Relaxed structures from a DFT study of Hf on Y's site in Y2O3 (Ia-3)

They can include metastable forms and reference structures, such as a clean host or a free molecule. Learned potentials proposed many of the starting structures, and made any amorphous part.

A periodic cell (HfO96Y63, charge -1), relaxed in HSE06:
160
Lattice="0 -10.6089 -10.6089 -10.6089 10.6089 0 10.6089 0 -10.6089" pbc="T T T"
O 6.798 -6.691 -20.167
O 9.554 -9.123 -19.812
O 1.381 -1.021 -19.725
Y 7.629 -5.323 -18.556
Y -2.291 0.009 -18.562
Y 5.318 -2.656 -18.22
Y 0.014 2.64 -18.214
O 9.237 -6.434 -17.403
O 3.92 -4.259 -17.403
O 6.342 -6.798 -17.291
O 1.04 -3.822 -17.289
O 1.297 0.902 -17.289
O -0.955 -1.429 -17.246
O 6.798 -3.937 -16.954
O 3.821 -1.394 -16.952
O -1.415 1.292 -16.842
Y 7.947 -7.618 -15.893
Y 5.302 -5.307 -15.915
Y 2.652 -3.006 -15.938
Y -2.656 -2.288 -15.926
Hf -0.005 -0.026 -15.922
Y 0.117 5.182 -15.792
Y 2.52 2.398 -15.74
O 1.387 -1.362 -15.013
O 3.799 -6.682 -14.872
O -1.494 -3.899 -14.87
O -3.837 1.376 -14.874
O 9.132 -3.934 -14.839
O 0.803 1.25 -14.558
O 4.25 -3.807 -14.537
O -4.238 -1.504 -14.543
O 6.351 -1.493 -14.531
O -1.343 -0.964 -14.525
O -1.168 3.806 -14.513
O 3.918 -9.568 -14.428
O 6.649 -6.344 -14.419
O 1.376 -4.227 -14.417
O 3.874 1.028 -14.421
Y 5.292 -7.956 -13.612
Y -0.017 -2.648 -13.635
Y -2.299 -5.303 -13.258
Y 2.998 -5.297 -13.263
Y -2.995 0.019 -13.258
Y 2.267 0.004 -13.263
Y 7.603 -0.001 -13.268
Y -2.319 5.312 -13.253
Y 0.131 2.78 -13.005
Y -0.001 -7.956 -12.912
Y -5.334 -2.689 -12.917
Y 5.301 -2.646 -12.916
O 1.378 -6.343 -12.113
O -3.916 -4.264 -12.1
O 6.672 -4.246 -12.095
O -6.687 -1.04 -12.105
O 3.907 -1.042 -12.109
O -1.401 1.003 -12.083
O 4.253 -6.79 -12
O -1.04 -3.799 -11.999
O 1.043 -1.492 -12.03
O -4.265 1.49 -12.002
O 6.356 1.487 -11.987
O 4.265 3.804 -12.011
O -1.059 6.816 -11.963
O 1.398 4.359 -11.924
O 1.482 -9.223 -11.654
O -1.492 -6.684 -11.653
O 3.808 -3.921 -11.657
O -3.815 -1.385 -11.661
O 1.496 1.392 -11.675
O -1.471 3.942 -11.651
O 6.788 -1.374 -11.649
Y 2.655 -7.609 -10.614
Y 0.002 -5.304 -10.611
Y -2.657 -2.999 -10.605
Y -7.945 -2.313 -10.614
Y 2.644 -2.301 -10.615
Y -10.602 0.001 -10.608
Y -5.302 -0.002 -10.61
Y -0.018 0.02 -10.631
Y 5.295 0.01 -10.618
Y -2.623 2.305 -10.637
Y 7.951 2.305 -10.608
Y 2.65 3.018 -10.613
Y -5.302 5.299 -10.611
Y -0.018 5.313 -10.571
Y -2.658 7.62 -10.6
O 1.488 -3.927 -9.579
O -1.485 -1.389 -9.558
O -6.805 1.378 -9.568
O 3.818 1.379 -9.559
O -3.807 3.927 -9.583
O 1.485 6.709 -9.526
O -1.495 9.241 -9.532
O 1.03 -6.815 -9.259
O -4.248 -3.821 -9.223
O -6.348 -1.479 -9.214
O 4.261 -1.49 -9.24
O -1.036 1.488 -9.226
O 1.041 3.816 -9.181
O -4.268 6.792 -9.236
O -1.373 -4.271 -9.118
O 1.383 -1.052 -9.127
O -3.917 1.042 -9.129
O 6.691 1.038 -9.111
O -6.68 4.254 -9.137
O 3.924 4.26 -9.118
O -1.389 6.392 -9.08
Y 0.009 -2.67 -8.286
Y -5.308 2.642 -8.295
Y 5.303 2.658 -8.308
Y 0.024 7.971 -8.298
Y 2.317 -5.308 -7.966
Y -2.304 -0.005 -7.96
Y 3 -0.001 -7.964
Y -2.995 5.3 -7.968
Y 2.301 5.299 -7.956
Y -7.603 0.006 -7.924
Y 0.001 2.648 -7.6
Y -5.3 7.957 -7.62
O -3.919 -1.054 -6.793
O 1.385 1.043 -6.795
O -1.371 4.265 -6.79
O -6.66 6.357 -6.817
O -3.899 9.572 -6.798
O 1.078 -3.848 -6.68
O -1.037 -1.494 -6.681
O -6.341 1.47 -6.706
O 4.263 1.489 -6.684
O -4.225 3.817 -6.702
O -9.089 3.864 -6.473
O 3.828 -1.374 -6.361
O -3.775 6.709 -6.379
O -1.492 1.378 -6.348
O 1.49 3.927 -6.328
Y -2.639 -2.324 -5.296
Y -5.328 0.023 -5.319
Y -0.001 -0.002 -5.303
Y 2.649 2.299 -5.304
Y -2.649 3.002 -5.306
Y -5.267 5.32 -5.31
Y 0 5.302 -5.306
Y -7.953 7.614 -5.304
Y -5.309 10.605 -5.301
O -6.622 3.889 -4.373
O 1.498 -1.348 -4.27
O -3.821 1.378 -4.263
O 1.039 1.499 -3.923
O -1.028 3.824 -3.924
O -6.345 6.776 -3.947
O -1.384 -1.033 -3.819
O -3.877 4.262 -3.815
O -9.216 6.459 -3.8
Y -0.005 -2.648 -2.993
Y -5.306 2.652 -3.021
Y -7.716 5.134 -2.782
Y 2.3 -0.001 -2.651
O -1.381 1.044 -1.483
O -9.568 9.134 -1.371
O -6.775 6.704 -1.008
Y -5.329 5.313 -0.027
